First-principles data

Calculations on AlN(0001) after 6.0 HCl per nm² adsorb on a surface having three Al–OH and one Al–H2O per four top-layer Al atoms (lateral cell area of 1.00 nm²) with r2SCAN+rVV10 (remark: a rebuilt layer, which a real surface needn't reach; from a provisional projection; the polar slab has an unscreened field; the starting surface has a lower form) yield an initial-state average ICOHP of the back bonds to Al left unbroken, for surface N that gains 1 added H neighbours of -5.70 eV and an average N-Al back-bond ICOHP after surface modification (unbroken bonds, surface N with 1 added H) of -6.01 eV.